Q: What does r²SCAN give for Sn-substituted GaAs (F-43m, Ga-site dopant fraction 6.25%, dopant concentration 1.4×10²¹ cm⁻³) (periodic charge-neutral doping, pristine r2SCAN lattice constants) (remark: rough, as the carriers share unlike valleys)?
A: The average linear lattice expansion if the cell were free to relax is 0.853 % and the dopant lattice expansion coefficient β = (Δa/a)/N is 6.21 Å3.

Task: estimate the ωB97M-V//ωB97X-D3(BJ) result for IrCl⁺ formation from gas-phase IrHCl (e⁻ + IrHCl → IrCl⁺ + H + 2e⁻) (remark: not checked against measurements).
Answer: thermochemical threshold at 0 K 11.85 eV

Q: What does HSE06 give for Rh_Hf in m-HfO2 (net spin moment: 0 μB for charge -3, 1 μB for charge -4, metastable defect configuration for charge -3) (remark: a lower electronic state was found; one charge is never the lowest (negative U); such values missed their lab check)?
A: The Franck–Condon relaxation energy in charge state -3 after a vertical transition from charge state -4 is 1.39 eV, the Huang–Rhys factor S for relaxation in charge state -3 from the geometry of charge state -4 is 39, the 1D effective phonon energy ħΩ, charge -3, -3/-4 CCD is 31 meV, the Franck–Condon relaxation energy in charge state -4 after a vertical transition from charge state -3 is 1.50 eV, the Huang–Rhys factor S for relaxation in charge state -4 from the geometry of charge state -3 is 51 and the 1D effective phonon energy ħΩ, charge -4, -3/-4 CCD is 26 meV.

Task: estimate the RPBE result for V_Si-mediated B_Si diffusion in C54 TiSi2 (path: the lowest for long-range travel along one line) (remark: a rival form or path lies close; not checked against measurements).
Answer: ΔV_m (> 0 if the migration barrier rises under compression) -0.5 Å3, strain derivative of the migration barrier for biaxial strain in the (001) plane (tensile positive) 12 meV/% and strain derivative of the migration barrier for uniaxial stress along [100] (tensile strain positive) -3 meV/%

Q: What does r²SCAN+rVV10 give for BF3 adsorbed on hydroxylated anatase TiO2(001), with 4.7 terminal OH per nm² (coverage 0.78 per nm², intact) (remark: not checked against measurements; the real surface's reconstruction is left out)?
A: The adsorption energy E_ads (negative = exothermic) is -1.00 eV.

Q: What does DD-r²SCAN give for a Li_Ga-O_N pair in wurtzite GaN (P6_3mc) (ground-state structure at each charge state q) (remark: not checked against measurements)?
A: The E(1-/0) - E_VBM is 1.00 eV, the pressure derivative of the (0/-1) level position above the valence-band maximum is -9 meV/GPa and the linear pressure coefficient of E_CBM − ε(0/-1) is 46 meV/GPa.

Task: estimate the optB88-vdW//r²SCAN+rVV10 result for the reaction [C2H3O]* + Ru(EtCp)2 → EtCp* + [C2H3O]Ru(EtCp)* (Ru(EtCp)2 = bis(ethylcyclopentadienyl)ruthenium) at a full inhibitor layer of acetic acid (bound by AcOH → C2H3O* + O* + ½ H2; 3.9 per nm²) on bare molybdenum(110) (in-plane cell area 1.54 nm²) (remark: not checked against measurements; an unconfirmed saddle; its electronic state is in doubt).
Answer: energy of the transition state with respect to the separated reactants 1.87 eV and activation barrier from the adsorbed state 3.06 eV

Q: What does r²SCAN+rVV10 give for one Kr atom in OSG (SiCOH) with two methyl groups per three Si atoms (modeled as Si27C18O45H54) (remark: not checked against measurements; the glass is a bond-switching model)?
A: The energy of solution at the energetically preferred site (w.r.t. the free gas, negative means bound, median of 5 model cells) is -0.24 eV and the ΔE_sol with ZPE (most stable site, relative to the free gas, < 0 if bound, median of 5 cells) is -0.23 eV.

Q: What does HSE06 give for V_Al in corundum (Al2O3) (charge -2, spin 1/2, about C1 symmetry, nucleus: O with 4 Al at 1.84 to 1.98 Å, 2.62 Å from the atom with the most spin)?
A: The principal component of A(¹⁷O) with the smallest absolute value is 2.27 MHz, the principal component of A(¹⁷O) with the second-largest magnitude is 2.30 MHz, the largest-magnitude principal value of the ¹⁷O hyperfine tensor is -9.08 MHz and the core spin-polarisation contribution to A_iso(¹⁷O) is 2.79 MHz.

Q: What does r²SCAN+rVV10 give for wurtzite-type Al0.67Sc0.33N with lanthanum substituted on 8.33% of the cation sites ((0001) growth plane, -2% biaxial strain, disorder represented by a single quasi-random Al28Sc16La4N48 supercell) (remark: not checked against measurements)?
A: The longitudinal bulk acoustic wave velocity along the c axis, open circuit is 8.39 km s⁻¹.

Q: What does RPBE//rev-vdW-DF2 give for CH3NH2* → CH3NH* + H* on the Si-terminated Mo3Si(110) surface (remark: not checked against measurements)?
A: The reaction energy relative to isolated adsorbed species, without coadsorbate interactions is 0.28 eV.

Task: estimate the rev-vdW-DF2 result for Ga(C6H15N)Cl3(cr) (SMILES code CCN(CC)CC for C6H15N) (molecular crystal, space group Pna21, 4 formula units per primitive cell, hypothetical packing copied from the Al analogue, an ordered model of a disordered crystal) (remark: this method missed its lab check on differences between like compounds; this functional's sublimation energies depend on the pseudopotentials).
Answer: static energy of sublimation ΔE_sub, phonons and molecular vibrations excluded 113.0 kJ mol⁻¹, sublimation enthalpy at 298 K from the static energy with a −2RT correction 108.1 kJ mol⁻¹, energy cost of breaking up the lattice into free molecules without geometry relaxation 117.5 kJ mol⁻¹ and ΔE_intra (crystal conformation → relaxed gas-phase conformation) -4.5 kJ mol⁻¹